Formula & System & Method & Remark & Reactive adsorption energy from the gas (negative if exothermic) [eV] \\
\hline
WCl5 adsorbed on a free monolayer of MoS2, with one top S in 16 missing & coverage 0.72 per nm², reacted: split into WCl4 (unbound) and Cl (on Mo), 1 W-Cl bond opened & r²SCAN+rVV10 & not checked against measurements; other products may be lower & -0.78 \\
ZrCl$_{4}$/Si(111)-(2×2) adatom/rest-atom reconstruction (bare) & coverage 0.65 per nm², reacted: split into ZrCl3 (on Si) and Cl (on Si), 1 Zr-Cl bond opened & r²SCAN+rVV10 & this method missed its lab check; other products may be lower & -1.64 \\
GaMe3 adsorbed on bare diamond(100), with symmetric dimers (2×1) & coverage 0.99 per nm², reacted: split into GaCH3 (on C) and 2 × CH3 (on C), 2 Ga-C bonds opened & RPBE-D3//r²SCAN+rVV10 & the same calculation in r2SCAN+rVV10 missed its lab check; other products may be lower & -4.76 \\
CF adsorbed on the clean anatase TiO$_{2}$(101) surface & coverage 0.86 per nm², reacted: split into CO (with O from the surface, on Ti) and F (on Ti), 1 C-F bond opened & r²SCAN+rVV10 & not checked against measurements; electrons probably enter the slab's conduction band, so it's sensitive to the cell and method; other products may be lower & -4.44 \\
N$_{2}$O adsorbed on the clean GaAs(110) surface & coverage 0.74 per nm², reacted: split into N2 (unbound) and O (on Ga), 1 N-O bond opened & RPBE-D3//r²SCAN+rVV10 & the same calculation in r2SCAN+rVV10 missed its lab check; other products may be lower & -2.29 \\
SiHCl$_{3}$ on the hydroxylated (0001) surface of hexagonal La$_{2}$O$_{3}$ carrying 10.0 OH groups per nm² & coverage 0.83 per nm², reacted: split into SiHCl2 (on O) and Cl (on La), 1 Si-Cl bond opened & rev-vdW-DF2//r²SCAN+rVV10 & not checked against measurements; one of several forms of this termination; the surface is metastable, as it has a lower form; other products may be lower & -2.49 \\
aniline adsorbed on bare β-Si3N4(10-10) & coverage 0.76 per nm², reacted: split into C6H6N (on Si) and H (on N), 1 N-H bond opened & rev-vdW-DF2//r²SCAN+rVV10 & not checked against measurements; other products may be lower & -4.27 \\
HNMe2 adsorbed on Ge(100)-(2×1), with one SH and one H on each dimer, and every SH on the same side of the row & coverage 0.78 per nm², reacted: C2H8N (with H from the surface, unbound) & RPBE-D3//r²SCAN+rVV10 & not checked against measurements; other products may be lower & -0.75 \\